Compound  Symmetry  System  Theory  Remark  Result  lab value
TaKB2O6  Cmc21  -  r2SCAN  -  mean surface energy of the equilibrium morphology 0.30 J m-2; percentage of total facet area from the dominant form in the equilibrium morphology 72 %; flatness of the equilibrium crystal shape 4.59  -
Hg9Rh12Ru3Pr4B8  P-62m  -  r2SCAN  -  mean surface energy of the equilibrium morphology 0.76 J m-2; percentage of total facet area from the dominant form in the equilibrium morphology 59 %; flatness of the equilibrium crystal shape 2.92; elongation of the Wulff shape 1; sphericity (Wulff construction) 0.75; formation energy of a 5-nanometer particle -0.351 eV atom⁻¹  -
LiSb(PO4)2  C2/m  -  r2SCAN  -  mean surface energy of the equilibrium morphology 0.56 J m-2; percentage of total facet area from the dominant form in the equilibrium morphology 41 %; flatness of the equilibrium crystal shape 2.63; elongation of the Wulff shape 1.07; sphericity (Wulff construction) 0.75; formation energy of a 5-nanometer particle -2.058 eV atom⁻¹  -
lithium rhenate(VII)  P3121  -  r2SCAN  -  mean surface energy of the equilibrium morphology 0.22 J m-2; flatness of the equilibrium crystal shape 1; formation energy of a 5-nanometer particle -1.952 eV atom⁻¹  -
Ag14Te  P4/nmm  -  r²SCAN+rVV10  -  mean surface energy of the equilibrium morphology 0.76 J m-2; percentage of total facet area from the dominant form in the equilibrium morphology 51 %; flatness of the equilibrium crystal shape 2.46; elongation of the Wulff shape 1; sphericity (Wulff construction) 0.81; formation energy of a 5-nanometer particle 0.117 eV atom⁻¹  -
LiPt  P-6m2  face: (0 0 1)  PBEsol  -  mean surface energy of the equilibrium morphology 1.49 J m-2; flatness of the equilibrium crystal shape 1.15; elongation of the Wulff shape 1; sphericity (Wulff construction) 0.96; formation energy of a 5-nanometer particle -0.416 eV atom⁻¹; contribution of {001} to the surface area of the equilibrium crystal shape (ECS) 16 %  -
KNa2SrPd6B2  P6/mmm  face: (0 0 1)  r2SCAN  -  mean surface energy of the equilibrium morphology 0.67 J m-2; flatness of the equilibrium crystal shape 1.96; elongation of the Wulff shape 1; sphericity (Wulff construction) 0.87; formation energy of a 5-nanometer particle -0.268 eV atom⁻¹; contribution of {0001} to the surface area of the equilibrium crystal shape (ECS) 38 %  -
λ-tantalum(V) oxide  Pbam  -  r2SCAN  -  mean surface energy of the equilibrium morphology 0.90 J m-2; percentage of total facet area from the dominant form in the equilibrium morphology 56 %; flatness of the equilibrium crystal shape 1.12; elongation of the Wulff shape 1.55; sphericity (Wulff construction) 0.83; formation energy of a 5-nanometer particle -2.969 eV atom⁻¹  -
Ir2SrSiAs  P4/mmm  -  r2SCAN  -  mean surface energy of the equilibrium morphology 0.99 J m-2; percentage of total facet area from the dominant form in the equilibrium morphology 30 %; flatness of the equilibrium crystal shape 1.82; elongation of the Wulff shape 1; sphericity (Wulff construction) 0.90; formation energy of a 5-nanometer particle -0.682 eV atom⁻¹  -
calcium difluoride  Pnma  -  r²SCAN+rVV10  -  mean surface energy of the equilibrium morphology 0.89 J m-2; percentage of total facet area from the dominant form in the equilibrium morphology 25 %; flatness of the equilibrium crystal shape 1.01; elongation of the Wulff shape 1.14; sphericity (Wulff construction) 0.95; formation energy of a 5-nanometer particle -4.181 eV atom⁻¹  CaF2 (fluorite, Fm-3m): surface energy = 0.45 J/m² (controlled cleavage)
Ru4GaGe3  Im-3m  -  r2SCAN  -  mean surface energy of the equilibrium morphology 1.58 J m-2; flatness of the equilibrium crystal shape 1; elongation of the Wulff shape 1; sphericity (Wulff construction) 0.93; formation energy of a 5-nanometer particle -0.095 eV atom⁻¹  -
Ta8SeS  C2/m  -  r2SCAN  -  mean surface energy of the equilibrium morphology 0.34 J m-2; percentage of total facet area from the dominant form in the equilibrium morphology 89 %; flatness of the equilibrium crystal shape 13.93; elongation of the Wulff shape 1.08; sphericity (Wulff construction) 0.36  -
Cu6KO8  Pmmm  -  r2SCAN  with most of the surface rearranged  mean surface energy of the equilibrium morphology 0.49 J m-2; percentage of total facet area from the dominant form in the equilibrium morphology 46 %; flatness of the equilibrium crystal shape 2.31; elongation of the Wulff shape 1.29; sphericity (Wulff construction) 0.77; formation energy of a 5-nanometer particle -0.752 eV atom⁻¹  -
SnTiHf9O21  P-1  -  r2SCAN  -  mean surface energy of the equilibrium morphology 0.60 J m-2; percentage of total facet area from the dominant form in the equilibrium morphology 68 %; flatness of the equilibrium crystal shape 4.33; elongation of the Wulff shape 1.07; sphericity (Wulff construction) 0.62; formation energy of a 5-nanometer particle -3.493 eV atom⁻¹  -
CsSc12Ga6Te12  P-62m  -  r²SCAN+rVV10  -  mean surface energy of the equilibrium morphology 0.41 J m-2; percentage of total facet area from the dominant form in the equilibrium morphology 65 %; flatness of the equilibrium crystal shape 3.57; elongation of the Wulff shape 1; sphericity (Wulff construction) 0.71; formation energy of a 5-nanometer particle -1.058 eV atom⁻¹  -
CsNaCa2Re2O10  P4/nmm  -  PBEsol  -  mean surface energy of the equilibrium morphology 0.17 J m-2; percentage of total facet area from the dominant form in the equilibrium morphology 63 %; flatness of the equilibrium crystal shape 4.45; elongation of the Wulff shape 1; sphericity (Wulff construction) 0.66; formation energy of a 5-nanometer particle -2.176 eV atom⁻¹  -
Bi6Pb5Ti9Cs2  R-3m  -  r²SCAN+rVV10  -  mean surface energy of the equilibrium morphology 0.37 J m-2; percentage of total facet area from the dominant form in the equilibrium morphology 73 %; flatness of the equilibrium crystal shape 4.97; elongation of the Wulff shape 1; sphericity (Wulff construction) 0.61; formation energy of a 5-nanometer particle -0.174 eV atom⁻¹  -
Nb3CsO8  Cmcm  -  r2SCAN  -  mean surface energy of the equilibrium morphology 0.49 J m-2; percentage of total facet area from the dominant form in the equilibrium morphology 40 %; flatness of the equilibrium crystal shape 2.23; elongation of the Wulff shape 1.03; sphericity (Wulff construction) 0.82; formation energy of a 5-nanometer particle -2.781 eV atom⁻¹  -
sodium cuprate(III)  Pnnm  -  r²SCAN+U  -  mean surface energy of the equilibrium morphology 0.74 J m-2; percentage of total facet area from the dominant form in the equilibrium morphology 43 %; flatness of the equilibrium crystal shape 1.78; elongation of the Wulff shape 2.06; sphericity (Wulff construction) 0.78; formation energy of a 5-nanometer particle -1.036 eV atom⁻¹  -
Zr2SiSe  Cmcm  -  r2SCAN  -  mean surface energy of the equilibrium morphology 0.48 J m-2; percentage of total facet area from the dominant form in the equilibrium morphology 70 %; flatness of the equilibrium crystal shape 4.85; elongation of the Wulff shape 1.02; sphericity (Wulff construction) 0.61; formation energy of a 5-nanometer particle -1.113 eV atom⁻¹  -
BAsO3  P213  -  r2SCAN  with most of the surface rearranged  mean surface energy of the equilibrium morphology 0.32 J m-2; percentage of total facet area from the dominant form in the equilibrium morphology 100 %; flatness of the equilibrium crystal shape 1; elongation of the Wulff shape 1; sphericity (Wulff construction) 0.81; formation energy of a 5-nanometer particle -1.825 eV atom⁻¹  -
Mn3LiSb2  P4/nmm  -  r2SCAN  -  mean surface energy of the equilibrium morphology 0.46 J m-2; percentage of total facet area from the dominant form in the equilibrium morphology 51 %; flatness of the equilibrium crystal shape 2.09; elongation of the Wulff shape 1; sphericity (Wulff construction) 0.76; formation energy of a 5-nanometer particle -0.212 eV atom⁻¹  -
In2TiZrSi3Te  Cmcm  -  r²SCAN+rVV10  -  mean surface energy of the equilibrium morphology 0.66 J m-2; percentage of total facet area from the dominant form in the equilibrium morphology 63 %; flatness of the equilibrium crystal shape 3.18; elongation of the Wulff shape 1.05; sphericity (Wulff construction) 0.72; formation energy of a 5-nanometer particle -0.397 eV atom⁻¹  -
La3Sc2Al3O12  Ia-3d  -  r2SCAN  with most of the surface rearranged  mean surface energy of the equilibrium morphology 1.60 J m-2; flatness of the equilibrium crystal shape 1; elongation of the Wulff shape 1; sphericity (Wulff construction) 0.96; formation energy of a 5-nanometer particle -3.494 eV atom⁻¹  -